Computed values

CdMg4Se5 (P3m1, #156); an optimally tuned hybrid (PBE-based); tuned percentage of short-range HF exchange 38.1 %; spread of the WF selected for tuning 2.86 Å²
barium tetragermanate (P321, #150); an optimally tuned hybrid (PBE-based); tuned percentage of short-range HF exchange 28.3 %; spread of the WF selected for tuning 0.90 Å²
PdLaKO3 (C2/m, #12); an optimally tuned hybrid (PBE-based); tuned percentage of short-range HF exchange 21.0 %; spread of the WF selected for tuning 1.34 Å²
stannite GaZn2CuS4; an optimally tuned hybrid (PBE-based); tuned percentage of short-range HF exchange 29.4 %; spread of the WF selected for tuning 2.09 Å²
lanthanum titanium oxynitride (I2_12_12_1, #24); an optimally tuned hybrid (PBE-based); tuned percentage of short-range HF exchange 12.5 %; spread of the WF selected for tuning 2.29 Å²
Ba4ZrN4 (P-1); an optimally tuned hybrid (PBE-based); tuned percentage of short-range HF exchange 11.9 %; spread of the WF selected for tuning 2.82 Å²
Al2SeS2 (I4_1md, #109); an optimally tuned hybrid (PBE-based); tuned percentage of short-range HF exchange 41.5 %; spread of the WF selected for tuning 2.23 Å²
scandium tellurate (P321, #150); an optimally tuned hybrid (PBE-based); tuned percentage of short-range HF exchange 26.2 %; spread of the WF selected for tuning 1.37 Å²
ZnCu2SiSe3S (Cm, #8); an optimally tuned hybrid (PBE-based); tuned percentage of short-range HF exchange 26.8 %; spread of the WF selected for tuning 0.75 Å²
BiLa3O6 (Cmcm, #63); an optimally tuned hybrid (PBE-based); tuned percentage of short-range HF exchange 23.6 %; spread of the WF selected for tuning 1.70 Å²
calcium-ferrite-type CaGa2O4 (Pnma, #62); an optimally tuned hybrid (PBE-based); tuned percentage of short-range HF exchange 25.9 %; spread of the WF selected for tuning 1.09 Å²
defect chalcopyrite cadmium gallium selenide (I-4, #82); an optimally tuned hybrid (PBE-based); tuned percentage of short-range HF exchange 31.0 %; spread of the WF selected for tuning 2.76 Å²
AlAgSeS (Cc, #9); an optimally tuned hybrid (PBE-based); tuned percentage of short-range HF exchange 35.3 %; spread of the WF selected for tuning 2.34 Å²
gallium nitride; an optimally tuned hybrid (PBE-based); tuned percentage of short-range HF exchange 22.0 %; spread of the WF selected for tuning 1.88 Å²
CaGeSe2 (Pm); an optimally tuned hybrid (PBE-based); tuned percentage of short-range HF exchange 25.5 %; spread of the WF selected for tuning 4.39 Å²
CdAg2GeS4 (Pmn2_1, #31); an optimally tuned hybrid (PBE-based); tuned percentage of short-range HF exchange 26.5 %; spread of the WF selected for tuning 2.14 Å²
Bi2SiO5 (Cmc21); an optimally tuned hybrid (PBE-based); tuned percentage of short-range HF exchange 28.7 %; spread of the WF selected for tuning 1.03 Å²
alpha-Sr3(PO4)2 (R-3m); an optimally tuned hybrid (PBE-based); tuned percentage of short-range HF exchange 34.2 %; spread of the WF selected for tuning 2.01 Å²
WNa3KO5 (C2/m, #12); an optimally tuned hybrid (PBE-based); tuned percentage of short-range HF exchange 27.3 %; spread of the WF selected for tuning 2.64 Å²
InGaSe2 (P3m1); an optimally tuned hybrid (PBE-based); tuned percentage of short-range HF exchange 31.3 %; spread of the WF selected for tuning 5.25 Å²
CsCuHfSe3 (Cmcm); an optimally tuned hybrid (PBE-based); tuned percentage of short-range HF exchange 31.8 %; spread of the WF selected for tuning 2.98 Å²
AlGa7P8 (F-43m, #216); an optimally tuned hybrid (PBE-based); tuned percentage of short-range HF exchange 25.6 %; spread of the WF selected for tuning 3.24 Å²
Cs3W2N5 (I41); an optimally tuned hybrid (PBE-based); tuned percentage of short-range HF exchange 16.1 %; spread of the WF selected for tuning 2.29 Å²
BeCd4Se5 (I-4, #82); an optimally tuned hybrid (PBE-based); tuned percentage of short-range HF exchange 33.8 %; spread of the WF selected for tuning 2.97 Å²
SnTi9O20 (C2/m, #12); an optimally tuned hybrid (PBE-based); tuned percentage of short-range HF exchange 22.5 %; spread of the WF selected for tuning 1.05 Å²
Sn2Ti3O10 (Cmm2, #35); an optimally tuned hybrid (PBE-based); tuned percentage of short-range HF exchange 22.5 %; spread of the WF selected for tuning 1.04 Å²
AlCd2BiO6 (P2_1/c, #14); an optimally tuned hybrid (PBE-based); tuned percentage of short-range HF exchange 21.9 %; spread of the WF selected for tuning 1.00 Å²
GeSeS (P2_1/c, #14); an optimally tuned hybrid (PBE-based); tuned percentage of short-range HF exchange 31.7 %; spread of the WF selected for tuning 2.34 Å²
ilmenite-type MgGeO3 (R-3); an optimally tuned hybrid (PBE-based); tuned percentage of short-range HF exchange 28.3 %; spread of the WF selected for tuning 0.86 Å²
BeGeN2 (I-42d, #122); an optimally tuned hybrid (PBE-based); tuned percentage of short-range HF exchange 25.1 %; spread of the WF selected for tuning 1.34 Å²
MgBeSn2As4 (I-4); an optimally tuned hybrid (PBE-based); tuned percentage of short-range HF exchange 26.2 %; spread of the WF selected for tuning 3.10 Å²
Al7BiGe8O28 (P1, #1); an optimally tuned hybrid (PBE-based); tuned percentage of short-range HF exchange 33.7 %; spread of the WF selected for tuning 0.89 Å²